First-principles data

Hg3 Mg1 Se2 Te2 (space group No. 25), Al atom occupying a Hg lattice site (next to 2 Se and 2 Te), 1-in-12 replacement
functional: PBEsol
substitution energy: -0.52 eV